Simulation summary

With PBE0-D3(BJ)/SMD//B3LYP-D4, we obtain for the aqueous cleavage of the Ge-Si bond of Ge(OSiH3)2(SiH3)-SiH3 (a cluster model of SiGe under its native oxide) by HF2⁻ (3 further explicit waters, etchant at 1 mol/L, associative path) (remark: this method missed its lab check; rough, as its top isn't a saddle; ωB97M-V's barriers for Ge and SiGe are far above those from measured etch rates) a Gibbs energy barrier at 25 °C (largest rise from the reactants or any minimum reached first) of 148.0 kJ/mol and a log10 of the Eyring rate per bond in s⁻¹ (25 °C, 1 mol/L of etchant) of -13.1.

With transition-state theory on ωB97M(2)//PBE0-D3(BJ) with Lindemann falloff, we obtain for the gas-phase reaction AlH2(Me-amd) → AlH(CH3NC(CH2)NCH3) + H2 (Me-amd: N,N'-dimethylacetamidinate) (remark: the same calculation in ωB97M-V missed its lab check on main-group rates) a log10 of the rate constant in s⁻¹ (300 °C, in 100 Pa of N2) of -8.5.

With LAK on r2SCAN geometries, we obtain for an O atom (neighbours Zn at 1.95 Å (which has 4 O), Zn at 2.06 Å (4 O), In at 2.19 Å (5 O), In at 2.23 Å (6 O); 2.4 Å from the defect) at interstitial H (charge 0; as H on metal; nearest metals Zn at 1.8 Å, In at 2.3 Å, In at 2.8 Å, Zn at 3.0 Å and Ga at 3.1 Å) in amorphous In-Ga-Zn oxide (In:Ga:Zn = 3:1:2) (remark: a learned potential made the glass; the structure isn't a minimum in HSE06; this form is never the stable one in HSE06) an isotropic ¹⁷O hyperfine coupling of -44.0 MHz, a principal ¹⁷O hyperfine value (smallest in size) of -30.6 MHz, a principal ¹⁷O hyperfine value (middle in size) of -31.1 MHz and a principal ¹⁷O hyperfine value (largest in size) of -70.2 MHz.

Calculations on an In atom (bonded to 6 O; 2.77 Å from the defect) at interstitial H (charge -1; as a hydroxyl; nearest metals Ga at 2.3 Å, Ga at 2.4 Å, Ga at 2.5 Å, In at 2.5 Å and In at 2.8 Å) in non-crystalline In–Ga–Zn oxide with [In]:[Ga]:[Zn] = 2:3:1 with r2SCAN meta-GGA (remark: such values missed their lab check, which had only other elements; a learned potential made the glass; it may ionize in a larger cell; metals trap two of the electrons, and in HSE06 such forms are almost never as stable as charge +1) yield a quadrupole coupling C_Q of ¹¹⁵In of -93 MHz and a field-gradient asymmetry η of 0.88.

Calculations on an N atom (bonded to 2 H and C) of intact adsorbed aniline on distorted, bare (100) slab of cubic TaN (adsorption density 0.65 nm⁻²) with PBEsol ΔSCF on r2SCAN+rVV10 geometries (remark: its lab check passed, but had no case like this; the thin slab distorts; the surface is metastable, as it has a lower form; the slab is probably too thin, so it may be 0.4 eV off) yield a core-level N 1s binding energy (from the Fermi level, calibrated to one measured line) of 400.15 eV and a core-level N 1s binding-energy shift (relative to the substrate's own line) of 1.51 eV.

Calculations on Cu migration by the vacancy mechanism in IrO2 [P42/mnm] (on Ir's site, paired with a vacancy of Ir) with r2SCAN meta-GGA (remark: not checked against measurements; a structure wasn't relaxed in its final electronic state) yield a solute-vacancy binding energy (positive if they attract) of 0.03 eV.

Calculations on arsenic substituting for oxygen in corundum (Al₂O₃) (charge -1, atom: O with 4 Al at 1.78 to 2.20 Å, 2.8 Å from the defect) with r2SCAN meta-GGA yield a Bader charge of O (ground state) of -1.68 e and a change in the Bader charge of O (from the perfect crystal) of -0.01 e.

Calculations on a neutral carbon vacancy in Ta₂C [P3̄m1] (referenced to elemental C) with PBEsol on rescaled r2SCAN geometries (remark: not checked against measurements) yield a defect formation energy of 3.43 eV.

With r2SCAN+rVV10, we obtain for acetylacetone (enol) adsorbed on bare α-MoO3(010) (molecularly adsorbed at 0.77 per nm²) an adsorption energy (negative if bound) of -0.46 eV.

Calculations on the reaction Mo(PhMe)* → Mo* + PhMe* on Mo(110) with rev-vdW-DF2 (remark: this method puts whole depositions too far uphill) yield a reaction energy (each species adsorbed separately) of -0.02 eV.

Calculations on (Bi, Ta) co-doped anatase TiO₂ (1 Bi_Ti + 1 Ta_Ti in 8 f.u.) (lowest-energy configuration found, zero stress, space group P1) with r2SCAN+rVV10 (remark: not checked against measurements) yield a shortest lattice constant of 3.779 Å, a middle lattice constant of 3.835 Å, a longest lattice constant of 10.325 Å, a volume per formula unit of 37.40 Å³ and a largest displacement from an ideal site of 0.70 Å.

With transition-state theory on r2SCAN+rVV10, we obtain for the reaction Si-O + H2 → Si-H + H-O of one molecule with one Si-O bond in SiO₂ in non-crystalline form (scission of a representative 1.63 Å bond, with 4 O around the attacked silicon and 2 Si subtending 128° at the leaving oxygen) (remark: not checked against measurements; a learned potential made the glass; may be several orders of magnitude too high; no tunnelling or back reaction) a log10 of the rate constant in s⁻¹ (once the molecule is beside the bond, 25 °C) of -35.7 and a log10 of the rate per bond in s⁻¹ (in equilibrium with the gas at 1 bar, 25 °C) of -37.0.